First-principles data

formula	space group	method	result
ordered Hf0.5Ti0.5Ru	Fm-3m	DFT-r2SCAN	real permittivity ε′ at 633 nm 15; imaginary part of the dielectric function at 633 nm 31
TlMnScF6	P312	r2SCAN+U	effective mass of electrons 0.71 m₀
TaNi6Ga	P4/mmm	DFT-r2SCAN	average volume per atom 11.5 Å^3/atom
BaSrCdSb2	Cmc21	r2SCAN+rVV10	effective mass of electrons 0.30 m₀
Pd13S2	P-1	DFT-r2SCAN	average QTAIM atomic volume of Pd 15.9 Å^3; average QTAIM atomic volume of S 11.8 Å^3
CaFe2AsN	Cmcm	DFT-r2SCAN	magnetic moment per atom 0.00 μ_B/atom
Y4AgSe2S	P2/m	DFT-r2SCAN	average QTAIM atomic volume of Ag 34.0 Å^3; average QTAIM atomic volume of Y 16.2 Å^3; average QTAIM atomic volume of Se 31.9 Å^3; average QTAIM atomic volume of S 28.5 Å^3
Hf2TiO6	P42/mnm	DFT-r2SCAN	effective mass of electrons 3.50 m₀
La5Ga2Te	I4/mcm	DFT-r2SCAN	principal EFG component Vzz at the Ga site -5.14 ×10²¹ V/m²; EFG asymmetry parameter η at the Ga site 0.01; absolute value of eQV_zz/h at the gallium nucleus 21.3 MHz; highest-frequency Ga NQR line 10.6 MHz; principal EFG component Vzz at the Te site -6.12 ×10²¹ V/m²; EFG asymmetry parameter η at the Te site 0.00
Hf5Ge2Si2	Cmce	DFT-r2SCAN	unscreened intraband plasma energy 2.78 eV; smallest principal value of unscreened ħω_p 2.60 eV; lowest plasmon frequency 18.57 eV; opaque-surface solar absorptance α_sol 48 %; daylight transmittance of a 10 nm film 28 %; spectral width of the hyperbolic regime 0.00 eV
Sc2CoNiC	P4/mmm	DFT-r2SCAN	average volume per atom 14.4 Å^3/atom
TaPt3Zn2	P4/mmm	DFT-r2SCAN	average QTAIM atomic volume of Ta 13.0 Å^3; average QTAIM atomic volume of Pt 18.4 Å^3; average QTAIM atomic volume of Zn 10.4 Å^3
CsTlSnSe3	C2/m	r2SCAN+rVV10	energy separation between the two highest valence bands 0.10 eV
Y4TiRh5	P4/mmm	DFT-r2SCAN	volume-normalized absorption cross section of a small nanosphere in water (400–700 nm) 18 μm²/μm³; volume-normalized absorption cross section of a small nanosphere in water (700–1350 nm) 6.4 μm²/μm³
Cs2TlCd2Br7	I4/mmm	DFT-HSE06	calculated band gap 2.71 eV
ScCo2Ga3	P6/mmm	DFT-r2SCAN	ε2 at 0.5 eV excluding the intraband (Drude) term 65; ε2 at 0.75 eV excluding the intraband (Drude) term 36; ε2 at 1 eV excluding the intraband (Drude) term 34; ε2 at 1.25 eV excluding the intraband (Drude) term 34; ε2 at 1.5 eV excluding the intraband (Drude) term 23; ε2 at 2 eV excluding the intraband (Drude) term 17
Fe7SnN2	P4/mmm	DFT-r2SCAN	ε2 at 3 eV excluding the intraband (Drude) term 14; ε2 at 5 eV excluding the intraband (Drude) term 8.1
TiCrB	C2/m	DFT-r2SCAN	lightness (L*) 78; a* (CIELAB colour) 1; yellowness (b*) 0.00; C* 1
CuAu5Al4	Immm	DFT-r2SCAN	calculated band gap 0.00 eV
BaAg2Se2	I4/mmm	r2SCAN + spin-orbit coupling	r²SCAN energy gap with spin-orbit interaction 1.22 eV
CrB-type HfAl	Cmcm	DFT-r2SCAN	absolute value of eQV_zz/h at the aluminum nucleus 7.26 MHz; highest-frequency Al NQR line 2.15 MHz
Ba5Gd8Co4O21	I4/m	r2SCAN+U	Curie-Weiss temperature θCW -25 K
Sc2Pd5Sn	Pbam	DFT-r2SCAN	volume-normalized absorption cross section of a small nanosphere in water (400–700 nm) 13 μm²/μm³; volume-normalized absorption cross section of a small nanosphere in water (700–1350 nm) 5.6 μm²/μm³
Nb2PtAl3	P63/mmc	DFT-r2SCAN	B0 179 GPa